Computed values

compound & case & functional & remark & C_Q (e²qQ/h) of ¹⁷O [MHz] & quadrupole asymmetry parameter η \\
\hline
low-density amorphous InGaZnO$_{4}$ (5.53 g/cm³) & O atom (neighbours Ga at 1.85 Å (which has 4 O), Zn at 1.96 Å (4 O), In at 2.18 Å (5 O), Ga at 2.34 Å (4 O); 2.41 Å from the defect) at an O vacancy holding one H (charge +1; as H on metal; the missing O was bonded to 1 In, 1 Ga and 2 Zn; nearest metals Ga at 1.9 Å, Zn at 2.0 Å, In at 2.3 Å, Zn at 2.6 Å and Ga at 3.5 Å) & r2SCAN meta-GGA & such values missed their lab check; a learned potential made the glass & -3.35 & 0.40 \\